trigonal LaEr2NC2 (space group P-3m1) was studied in HSE06, where its magnetization M equals 1.3 μB/atom.
Within PET-OMAD-S (machine-learned potential), rhombohedral Mg2SSe (space group R-3m) is found to have a Hill shear modulus of 46.74 GPa, a VRH Young's modulus of 115.2 GPa, an elastic stiffness constant C11 of 132.6 GPa, an elastic stiffness constant C12 of 40.17 GPa, an elastic stiffness constant C13 of 42.01 GPa and an elastic stiffness constant C33 of 132.5 GPa.
Within GFN1-xTB (tight binding), titanium dioxide(B) (+1.5% shear strain between [001] and [010]) is found to have a strain energy of 0.521 meV atom⁻¹ and a shearing stress (τ) of 1.057 GPa.
Within MN12-SX, orthorhombic thallium(I) orthovanadate (space group Imm2) (-1.5% uniaxial strain along [100]) is found to have a calculated minimum direct energy gap of 3.760 eV.